According to r2SCAN meta-GGA, Sc₂Mn₃Co [C2/m] has a maximum atomic magnetic moment μ_max of 3.31 μB, a net magnetization of 0.30 T, an absolute value of the spin polarization at EF of 4 % and an energy of the lowest non-ferromagnetic order relative to the ferromagnetic state of -106.1 meV per magnetic atom.